DFT results

Compound  Symmetry  System  Functional  Result
Cu2In2Li3S10Tl3  C2, No. 5  -  r²SCAN  formation enthalpy -0.73 eV atom⁻¹
O8Si2V3  Cmce, No. 64  -  HSE06  calculated E_gap 1.88 eV
cobalt dioxide (CoO2)  R-3m, No. 166  -  r²SCAN+U+rVV10  total magnetic moment per atom 0.00 μB per atom
Br6CaCs2Sn  P21/c, No. 14  (211) surface  r²SCAN+rVV10  γ_surf 0.26 J/m^2
Li4Sr3Mg2Sb2S4  P-3m1  -  r²SCAN+rVV10  total magnetic moment per atom 0.00 μB per atom
BaHLuO2  Imma, No. 74  -  r²SCAN  incompressibility 95 GPa
Al2VO4(PO4)  C2  -  r²SCAN  shear modulus of elasticity 21 GPa; E 32 GPa
Fe2RhSi6  Cmmm, No. 65  no spin  r²SCAN  incompressibility 184 GPa
KBaTaNb4O9  P4mm  -  r²SCAN  incompressibility 200 GPa
Cl2HfI2  Cmmm, No. 65  -  r²SCAN+rVV10  theoretical density 5.09 g/cm^3; cohesive energy per atom 3.95 eV atom⁻¹
NaSbTe2  Fd-3m, No. 227  -  r²SCAN  r2SCAN-calculated ε_inf 13.98
Co3Si  Cmcm  (221) surface  r²SCAN  workfunction 4.95 eV
AlCaO6SrTa  R3, No. 146  -  r²SCAN  total magnetic moment per atom 0.00 μB per atom
As8O35Sr20  P1, No. 1  -  HSEsol  formation enthalpy -2.47 eV atom⁻¹
Cs2CaSiO4  I-4  (112) surface  r²SCAN  γ_surf 0.68 J/m^2
BiGaO3  Cmc21, No. 36  -  r²SCAN  formation enthalpy -1.65 eV atom⁻¹
Ni2CoSi  P4/mmm  -  r²SCAN  average volume per atom 10.4 Å^3/atom
Fe2MnNi  P4/mmm, No. 123  (111) surface  RPBE  DFT (RPBE) adsorption energy for N* -0.83 eV
CoO4Sc2  Fd-3m, No. 227  -  r²SCAN+U+rVV10  total magnetic moment per atom 0.00 μB per atom
Ga2S5Zn2  P1, No. 1  -  HSEsol  calculated direct gap Eg^dir 2.82 eV; calculated Eg (with SOC) 2.80 eV; theoretical density 3.90 g/cm^3; signed distance to the hull of all other phases (positive above) 35 meV per atom
N5Sc3TiZr  I4mm, No. 107  (110) surface  PBEsol  γ_surf 1.40 J/m^2
Hf4Ge2Si4SbTe  Amm2  -  r²SCAN+rVV10  total magnetic moment per atom 0.00 μB per atom
CsAg2VSe3S  Ama2  -  r²SCAN  theoretical density 4.64 g/cm^3; signed distance to the hull of all other phases (positive above) 2 meV per atom; cohesive energy per atom 3.47 eV atom⁻¹
ordered Sn0.75Ge0.25Se  Pmc21, No. 26  -  HSE06  calculated E_gap 1.08 eV
B4Hf2N4Zr5  R-3m, No. 166  (10-17) surface  r²SCAN  γ_surf 2.13 J/m^2
Co2LaP4  I4/mmm, No. 139  -  PBEsol  incompressibility 143 GPa
titanium monoxide (TiO)  Pm-3m, No. 221  -  r²SCAN  highest magnetic moment on any atom 0.23 Bohr magnetons; magnetisation μ0M 0.21 T; magnitude of the spin polarisation P at the Fermi energy 14 %; E(lowest non-FM order) − E(FM) 7 meV per magnetic atom
AsNa  P21/c, No. 14  -  HSE06  calculated direct gap Eg^dir 1.27 eV; calculated Eg (with SOC) 1.21 eV
Bi2ClCu3O4Y  P4mm, No. 99  -  r²SCAN+rVV10  theoretical density 7.73 g/cm^3; signed distance to the hull of all other phases (positive above) 152 meV per atom; cohesive energy per atom 4.67 eV atom⁻¹; DOS(EF) 0.12 per eV per atom
InPtTe  Pbca, No. 61  -  r²SCAN+rVV10  average volume per atom 22.8 Å^3/atom
ordered LaGe0.5Si1.5  Imm2, No. 44  -  r²SCAN  formation enthalpy -0.71 eV atom⁻¹
F35N2OP7  P3m1, No. 156  -  r²SCAN+rVV10  incompressibility 13 GPa